Simulation summary

Nd2O2Te (I4/mmm) / r2SCAN / rms thermal displacement of Nd atoms parallel to c at 298 K: 0.078 Å / r.m.s. amplitude of thermal vibration of Nd transverse to the c-axis at T = 298 K: 0.074 Å / rms thermal displacement of O atoms parallel to c at 298 K: 0.093 Å / r.m.s. amplitude of thermal vibration of O transverse to the c-axis at T = 298 K: 0.076 Å / rms thermal displacement of Te atoms parallel to c at 298 K: 0.096 Å / r.m.s. amplitude of thermal vibration of Te transverse to the c-axis at T = 298 K: 0.108 Å
ZrVP (Pnma, orthorhombic) / r2SCAN / √⟨u_a²⟩ of Zr at 298 K: 0.057 Å / square root of the b-axis mean-square displacement of Zr at 298 K: 0.054 Å / rms thermal displacement of Zr atoms parallel to c at 298 K: 0.055 Å / √⟨u_a²⟩ of V at 298 K: 0.056 Å / square root of the b-axis mean-square displacement of V at 298 K: 0.065 Å / rms thermal displacement of V atoms parallel to c at 298 K: 0.054 Å
UTl2KI6 (R3, rhombohedral) / r2SCAN+U / rms thermal displacement of K atoms parallel to c at 298 K: 0.252 Å / r.m.s. amplitude of thermal vibration of K transverse to the c-axis at T = 298 K: 0.233 Å / rms thermal displacement of Tl atoms parallel to c at 298 K: 0.270 Å / r.m.s. amplitude of thermal vibration of Tl transverse to the c-axis at T = 298 K: 0.241 Å / rms thermal displacement of U atoms parallel to c at 298 K: 0.211 Å / r.m.s. amplitude of thermal vibration of U transverse to the c-axis at T = 298 K: 0.181 Å
CaGeSiO<sub>5</sub> (C2/c, monoclinic) / r2SCAN / √⟨u_a²⟩ of Si at 298 K: 0.056 Å / square root of the b-axis mean-square displacement of Si at 298 K: 0.054 Å / rms thermal displacement of Si atoms parallel to c at 298 K: 0.059 Å / √⟨u_a²⟩ of O at 298 K: 0.075 Å / square root of the b-axis mean-square displacement of O at 298 K: 0.069 Å / rms thermal displacement of O atoms parallel to c at 298 K: 0.076 Å
Zn<sub>2</sub>SnGeN<sub>4</sub> (Pmn2<sub>1</sub>, orthorhombic) / r2SCAN / √⟨u_a²⟩ of Ge at 298 K: 0.056 Å / square root of the b-axis mean-square displacement of Ge at 298 K: 0.058 Å / rms thermal displacement of Ge atoms parallel to c at 298 K: 0.058 Å / √⟨u_a²⟩ of N at 298 K: 0.068 Å / square root of the b-axis mean-square displacement of N at 298 K: 0.067 Å / rms thermal displacement of N atoms parallel to c at 298 K: 0.068 Å
Sr<sub>2</sub>InOsO<sub>6</sub> (P2<sub>1</sub>/c, monoclinic) / r2SCAN / √⟨u_a²⟩ of Sr at 298 K: 0.084 Å / square root of the b-axis mean-square displacement of Sr at 298 K: 0.087 Å / rms thermal displacement of Sr atoms parallel to c at 298 K: 0.084 Å / √⟨u_a²⟩ of In at 298 K: 0.061 Å / square root of the b-axis mean-square displacement of In at 298 K: 0.060 Å / rms thermal displacement of In atoms parallel to c at 298 K: 0.062 Å
BaMnB<sub>2</sub>O<sub>5</sub> (P2<sub>1</sub>/c, monoclinic) / r2SCAN+U / √⟨u_a²⟩ of B at 298 K: 0.086 Å / square root of the b-axis mean-square displacement of B at 298 K: 0.080 Å / rms thermal displacement of B atoms parallel to c at 298 K: 0.094 Å / √⟨u_a²⟩ of O at 298 K: 0.102 Å / square root of the b-axis mean-square displacement of O at 298 K: 0.092 Å / rms thermal displacement of O atoms parallel to c at 298 K: 0.111 Å
Na5Gd4Si4O16F (I-4) / r2SCAN / rms thermal displacement of O atoms parallel to c at 298 K: 0.095 Å / r.m.s. amplitude of thermal vibration of O transverse to the c-axis at T = 298 K: 0.093 Å / rms thermal displacement of F atoms parallel to c at 298 K: 0.131 Å / r.m.s. amplitude of thermal vibration of F transverse to the c-axis at T = 298 K: 0.093 Å
Mg<sub>3</sub>PtO<sub>2</sub>(BO<sub>3</sub>)<sub>2</sub> (C2/m, monoclinic) / r2SCAN / √⟨u_a²⟩ of B at 298 K: 0.065 Å / square root of the b-axis mean-square displacement of B at 298 K: 0.071 Å / rms thermal displacement of B atoms parallel to c at 298 K: 0.061 Å / √⟨u_a²⟩ of O at 298 K: 0.069 Å / square root of the b-axis mean-square displacement of O at 298 K: 0.079 Å / rms thermal displacement of O atoms parallel to c at 298 K: 0.065 Å
La<sub>3</sub>CuO<sub>2</sub>S<sub>3</sub> (Pnma, orthorhombic) / r2SCAN / √⟨u_a²⟩ of La at 298 K: 0.079 Å / square root of the b-axis mean-square displacement of La at 298 K: 0.073 Å / rms thermal displacement of La atoms parallel to c at 298 K: 0.080 Å / √⟨u_a²⟩ of Cu at 298 K: 0.105 Å / square root of the b-axis mean-square displacement of Cu at 298 K: 0.110 Å / rms thermal displacement of Cu atoms parallel to c at 298 K: 0.107 Å
Zr3GaO (Cmcm) / r2SCAN / √⟨u_a²⟩ of Zr at 298 K: 0.065 Å / square root of the b-axis mean-square displacement of Zr at 298 K: 0.067 Å / rms thermal displacement of Zr atoms parallel to c at 298 K: 0.063 Å / √⟨u_a²⟩ of Ga at 298 K: 0.076 Å / square root of the b-axis mean-square displacement of Ga at 298 K: 0.075 Å / rms thermal displacement of Ga atoms parallel to c at 298 K: 0.068 Å
Ca<sub>2</sub>VO<sub>3</sub> (Immm, orthorhombic) / r2SCAN+U / √⟨u_a²⟩ of O at 298 K: 0.072 Å / square root of the b-axis mean-square displacement of O at 298 K: 0.075 Å / rms thermal displacement of O atoms parallel to c at 298 K: 0.072 Å
CrMoSiO<sub>6</sub> (P4<sub>2</sub>nm, tetragonal) / r2SCAN+U / rms thermal displacement of O atoms parallel to c at 298 K: 0.058 Å / r.m.s. amplitude of thermal vibration of O transverse to the c-axis at T = 298 K: 0.064 Å
Ba<sub>4</sub>Sb<sub>2</sub>O (I4mm, tetragonal) / r2SCAN+rVV10 / rms thermal displacement of Ba atoms parallel to c at 298 K: 0.121 Å / r.m.s. amplitude of thermal vibration of Ba transverse to the c-axis at T = 298 K: 0.118 Å / rms thermal displacement of Sb atoms parallel to c at 298 K: 0.101 Å / r.m.s. amplitude of thermal vibration of Sb transverse to the c-axis at T = 298 K: 0.112 Å / rms thermal displacement of O atoms parallel to c at 298 K: 0.152 Å / r.m.s. amplitude of thermal vibration of O transverse to the c-axis at T = 298 K: 0.100 Å
URuGa (P-62m, hexagonal) / r2SCAN / rms thermal displacement of U atoms parallel to c at 298 K: 0.082 Å / r.m.s. amplitude of thermal vibration of U transverse to the c-axis at T = 298 K: 0.086 Å / rms thermal displacement of Ru atoms parallel to c at 298 K: 0.127 Å / r.m.s. amplitude of thermal vibration of Ru transverse to the c-axis at T = 298 K: 0.105 Å / rms thermal displacement of Ga atoms parallel to c at 298 K: 0.084 Å / r.m.s. amplitude of thermal vibration of Ga transverse to the c-axis at T = 298 K: 0.092 Å
AgScP<sub>2</sub>S<sub>6</sub> (P-31c, trigonal) / r2SCAN+rVV10 / rms thermal displacement of S atoms parallel to c at 298 K: 0.128 Å / r.m.s. amplitude of thermal vibration of S transverse to the c-axis at T = 298 K: 0.111 Å
BaV<sub>2</sub>SiO<sub>8</sub> (P-3, trigonal) / r2SCAN / rms thermal displacement of O atoms parallel to c at 298 K: 0.102 Å / r.m.s. amplitude of thermal vibration of O transverse to the c-axis at T = 298 K: 0.100 Å
K(HF)(H<sub>2</sub>PO<sub>4</sub>) (P2<sub>1</sub>/c, monoclinic) / r2SCAN / √⟨u_a²⟩ of P at 298 K: 0.130 Å / square root of the b-axis mean-square displacement of P at 298 K: 0.118 Å / rms thermal displacement of P atoms parallel to c at 298 K: 0.121 Å / √⟨u_a²⟩ of O at 298 K: 0.155 Å / square root of the b-axis mean-square displacement of O at 298 K: 0.144 Å / rms thermal displacement of O atoms parallel to c at 298 K: 0.148 Å
BaLaAgO<sub>3</sub> (P2<sub>1</sub>/m, monoclinic) / r2SCAN / √⟨u_a²⟩ of La at 298 K: 0.101 Å / square root of the b-axis mean-square displacement of La at 298 K: 0.085 Å / rms thermal displacement of La atoms parallel to c at 298 K: 0.092 Å / √⟨u_a²⟩ of O at 298 K: 0.124 Å / square root of the b-axis mean-square displacement of O at 298 K: 0.111 Å / rms thermal displacement of O atoms parallel to c at 298 K: 0.109 Å
FeS2O6 (P-1) / r2SCAN+U / √⟨u_a²⟩ of O at 298 K: 0.132 Å / square root of the b-axis mean-square displacement of O at 298 K: 0.128 Å / rms thermal displacement of O atoms parallel to c at 298 K: 0.131 Å
VScLa2S6 (P21/c, monoclinic) / r2SCAN / √⟨u_a²⟩ of La at 298 K: 0.106 Å / square root of the b-axis mean-square displacement of La at 298 K: 0.086 Å / rms thermal displacement of La atoms parallel to c at 298 K: 0.099 Å / √⟨u_a²⟩ of Sc at 298 K: 0.088 Å / square root of the b-axis mean-square displacement of Sc at 298 K: 0.087 Å / rms thermal displacement of Sc atoms parallel to c at 298 K: 0.087 Å
calcite-type GaBO<sub>3</sub> / r2SCAN / rms thermal displacement of Ga atoms parallel to c at 298 K: 0.059 Å / r.m.s. amplitude of thermal vibration of Ga transverse to the c-axis at T = 298 K: 0.056 Å / rms thermal displacement of B atoms parallel to c at 298 K: 0.069 Å / r.m.s. amplitude of thermal vibration of B transverse to the c-axis at T = 298 K: 0.057 Å / rms thermal displacement of O atoms parallel to c at 298 K: 0.073 Å / r.m.s. amplitude of thermal vibration of O transverse to the c-axis at T = 298 K: 0.059 Å
Ba3HfSn2O9 (P-3m1) / r2SCAN / rms thermal displacement of O atoms parallel to c at 298 K: 0.087 Å / r.m.s. amplitude of thermal vibration of O transverse to the c-axis at T = 298 K: 0.087 Å
ordered Sc<sub>3.5</sub>In<sub>1.5</sub>N (Cmmm, orthorhombic) / r2SCAN / √⟨u_a²⟩ of Sc at 298 K: 0.073 Å / square root of the b-axis mean-square displacement of Sc at 298 K: 0.074 Å / rms thermal displacement of Sc atoms parallel to c at 298 K: 0.075 Å / √⟨u_a²⟩ of In at 298 K: 0.081 Å / square root of the b-axis mean-square displacement of In at 298 K: 0.082 Å / rms thermal displacement of In atoms parallel to c at 298 K: 0.074 Å